Computed values

TiMoS2Se2 (space group P3m1); mBEEF; density of electronic states g(E) within roughly 0.4 eV on either side of the Fermi level: 0.268 states/eV per atom
cubic Ni₄RhTi (space group No. 216); HISS; density of electronic states g(E) within roughly 0.4 eV on either side of the Fermi level: 0.563 states/eV per atom
alpha-molybdenum diboride; hybrid DFT (HSE06); density of electronic states g(E) within roughly 0.4 eV on either side of the Fermi level: 0.395 states/eV per atom
orthorhombic Hf₄Sc₂AsP (space group No. 38), (1+1) SL; DFT (LDA); density of electronic states g(E) within roughly 0.4 eV on either side of the Fermi level: 0.838 states/eV per atom
rhombohedral AgInS₂ (silver indium sulfide) (space group No. 160); DFT-PBEsol; density of electronic states g(E) within roughly 0.4 eV on either side of the Fermi level: 0.169 states/eV per atom
hexagonal IrRuFe₆ (space group No. 187), (1+1) SL; TM; density of electronic states g(E) within roughly 0.4 eV on either side of the Fermi level: 1.219 states/eV per atom
orthorhombic Pd₂B (space group No. 58); mBEEF; density of electronic states g(E) within roughly 0.4 eV on either side of the Fermi level: 0.254 states/eV per atom
hexagonal GaInV₄C₂ (space group No. 187), (1+1) SL; SCAN+rVV10; density of electronic states g(E) within roughly 0.4 eV on either side of the Fermi level: 0.609 states/eV per atom
orthorhombic Cr₂WReTa₄ (space group No. 25); TM; density of electronic states g(E) within roughly 0.4 eV on either side of the Fermi level: 0.765 states/eV per atom
Ru2Ge (space group Pnma); hybrid DFT (HSE06); density of electronic states g(E) within roughly 0.4 eV on either side of the Fermi level: 0.555 states/eV per atom
tetragonal IrRuLaAsSi (space group No. 99), (1+1) SL; hybrid DFT (HSE06); density of electronic states g(E) within roughly 0.4 eV on either side of the Fermi level: 0.320 states/eV per atom
Y4AlGaSn4 (space group Pmmn), 2 + 2 superlattice; hybrid DFT (HSE06); density of electronic states g(E) within roughly 0.4 eV on either side of the Fermi level: 0.391 states/eV per atom